SrAlInSnO<sub>6</sub> in #146 (under biaxial strain of +2% in the (11-20) plane, other dimensions fixed) was studied in r²SCAN+D3(BJ), where its theoretical smallest valence-to-conduction band gap at the same k-point equals 3.387 eV. Within OFR2, Cs<sub>2</sub>Ag<sub>2</sub>TiTe<sub>4</sub> in #21 is found to have an average electron effective mass of 0.77 mₑ. Within LDA (VWN), MnTe<sub>2</sub> in #164 (keeping the VTe<sub>2</sub> lattice) is found to have a DOS within ~0.2 eV of E<sub>F</sub> of 0.733 states/eV per atom, a ⟨v<sub>F</sub>⟩ of 3.808 10⁵ m/s, a near-E<sub>F</sub> spin polarization of -11.45 % and a largest on-site spin moment of 2.976 Bohr magnetons. In experiments on unstrained MnTe2 (cubic, Pa-3), the ordered moment is 5 μB (for Mn, 4.2 K). Ag<sub>2</sub>InAlSe<sub>4</sub> in #82 was studied in GGA-PBEsol, where its heat of formation equals -0.47 eV per atom. Within HSE, CsAgTe in #129 is found to have a minimum optical phonon frequency ω<sub>min</sub> at the Γ point (imaginary modes negative) of 30.26 cm⁻¹. Within HSE, Si<sub>2</sub>CN<sub>4</sub> in #41 (sheared by +2.25% between the [001] and [100] axes) is found to have a theoretical band gap of 5.77 eV. Sc<sub>4</sub>AlGaN<sub>2</sub> in #187 (keeping the Sc<sub>4</sub>InGaN<sub>2</sub> lattice) was studied in GGA-PBEsol, where its intrinsic resistivity at 300 K equals 39.1 μΩ·cm. Within r²SCAN+D3(BJ), AuNCO in #63 is found to have a heat of formation of 0.38 eV per atom. 2H-TaTe<sub>2</sub> in #194 was studied in rVV10, where its heat of formation equals -0.24 eV per atom. Sn<sub>3</sub>Si<sub>4</sub>C<sub>3</sub> in #160 ((0001) plane strained biaxially by +1%) was studied in PET-OMat-S (machine-learned potential), where its volume equals 18.3 Å³ per atom. Within TM, SrGa<sub>2</sub>B<sub>2</sub>N in #139 is found to have a volume of 13.2 Å³ per atom. bcc Ta ((111) plane strained biaxially by -1.5%) was studied in PET-OMAD-S (machine-learned potential), where its E<sub>strain</sub> equals 3.160 meV atom⁻¹ and its average of the two in-plane principal stresses (tension taken as positive) equals -2.017 GPa. Within PET-OMat-S (machine-learned potential), NaCl-type BaTe ((110) plane strained biaxially by -1.5%) is found to have an E<sub>strain</sub> of 3.494 meV atom⁻¹ and an average of the two in-plane principal stresses (tension taken as positive) of -0.850 GPa. Within vdW-DF-C09, rhombohedral LaFeO3 in R-3c (+1.2% biaxial strain in the (0001) plane) is found to have a total magnetic moment per atom of 0.73 μB/atom. As measured, unstrained LaFeO3 (orthorhombic perovskite, Pnma) has a saturation moment per atom of 0.0088 μB (single crystal, in a saturating field, weak ferromagnetic moment of canted antiferromagnet, bulk). PbZn4S4Te in R3m was studied in PET-MAD-S 1.6 (machine-learned potential) (remark: without LO-TO splitting), where its maximum zone-center phonon frequency (no LO-TO splitting) equals 327 cm⁻¹. Sn<sub>2</sub>TeS<sub>6</sub> in #162 was studied in rVV10, where its average electron effective mass equals 0.51 mₑ.